Crystal  System  Method  Remark  G(reactant complex) − G(separated reactants) at 25 °C [kJ/mol]  TS1 Gibbs energy minus the sum of the isolated reactant Gibbs energies (H transfer, T = 25 °C) [kJ/mol]  Free-energy change at 25 °C from the separated reactants to the intermediate with the bond unbroken and no new group besides water on the metal [kJ/mol]  ΔG of the product complex vs. separated reactants (25 °C) [kJ/mol]
Ga-As hydrolysis step in acidic wet etching of GaAs (modeled by the Ga(OH)2(H2O)-AsH2 cluster) with aqueous H3O⁺  hydrolytic pathway, 1 M etchant, 3 added explicit waters  ωB97M-V/SMD//B3LYP-D4  this method missed its lab check; includes the metal's uptake of water; the metal may hold too few waters  -10.9  62.3  14.0  3.8